First-principles data

| crystal | case | functional | remark | result |
|---|---|---|---|---|
| N vacancy near the interface of a Si₃N₄ layer on the polar faces of GaN | GaN side of interface 2, the N-face (000-1) of GaN facing Si₃N₄, 6.0 Å in, 4 Ga neighbours | HSE06 | one site in one model; this method missed its lab check | vertical CTL from q = +1 to q = 0 with respect to the GaN VBM 3.71 eV; E_relax after vertical transition (+1 → 0) 0.68 eV; vertical CTL from q = 0 to q = +1 with respect to the GaN VBM 2.21 eV; E_relax after vertical transition (0 → +1) 0.82 eV; total mass-weighted displacement, +1/0 3.4 amu^½ Å |
| nitrogen vacancy near the SiO₂/GaN(1-100) interface | 1.8 Å deep in GaN, measured from interface 2, 4-fold coordinated by Ga | HSE06 | one site in one model; one charge is only metastable; not converged with the cell's size; this method missed its lab check; includes rebonding | vertical CTL from q = -2 to q = -1 with respect to the GaN VBM 3.55 eV; E_relax after vertical transition (-2 → -1) 1.25 eV; total mass-weighted displacement, -1/-2 9.2 amu^½ Å |